We ran r2SCAN+rVV10 on the etch step (*Si)(*SiH)2SiH + F2(g) → (*Si)(*SiH)SiHF + *SiHF (F2 breaking the Si-Si chain bond) on slab of Si(110) whose top-layer atoms are each capped with one H (cell area 1.25 nm²) (remark: the molecule's second half may instead land elsewhere or escape) and found that its product-state Si-F distance, shorter of the two newly formed bonds is 1.62 Å and its r(Si-F), longer new bond, product is 1.62 Å. When the etch step (*O)3Si(OH) + HF(g) + H2O(g) → (*O)3SiF + H2O(g) + H2O(g) (HF replacing OH, with H2O as the proton's relay) on amorphous SiO2 carrying 2.1 O-bound trimethylsilyl groups and 2.1 OH on each square nanometer (reacting Si initially has O nearest neighbors at 1.60, 1.61, 1.62 and 1.65 Å and loses its bond to the one at 1.62 Å, 1.45 nm² cell) is calculated with r2SCAN+rVV10 (remark: one patch of a glass that a learned potential made; one site of one small amorphous model), the length of the newly formed Si–F bond in the product is 1.58 Å.